Simulation summary

Within r2SCAN, Mg₄Ag₃Tl(001) (space group P4/mmm) is found to have a specific surface energy of 0.58 J/m².

Within r2SCAN, Bi₃Cu₄ScW₈O₃₂(2̄11) (space group P1̄) is found to have a specific surface energy of 0.47 J/m².

The (111) surface of NaSrSb (space group Pnma) was studied in r2SCAN, where its specific surface energy equals 0.57 J/m².

Fe₂RhPt₄Cu(102) (space group P4mm) was studied in r2SCAN, where its specific surface energy equals 2.10 J/m².

YMg₈Cu₄(110) (space group I4/mmm) was studied in r2SCAN, where its specific surface energy equals 1.01 J/m².

CaPt₂Al₂(001) (space group I4/mmm) was studied in r2SCAN, where its specific surface energy equals 1.28 J/m².

stannite Cu₂CdSnS₄(001) was studied in r2SCAN (remark: may be polar), where its specific surface energy equals 1.03 J/m².

Within r2SCAN+rVV10, the (112) surface of stannite Cu2HgSnSe4 (space group I-42m) is found to have a specific surface energy of 0.51 J/m².

Within r2SCAN, Ba₈W₇N₂₄S(1̄11) (space group P1) (remark: may be polar) is found to have a specific surface energy of 0.59 J/m².

Within r2SCAN, TiAlGe(131) (space group Cmcm) is found to have a specific surface energy of 1.38 J/m².

The (311) surface of C15 YIr2 (space group Fd-3m) was studied in PBEsol, where its specific surface energy equals 2.24 J/m².

MnSiB(011) (space group P2₁/m) was studied in r2SCAN, where its specific surface energy equals 2.11 J/m².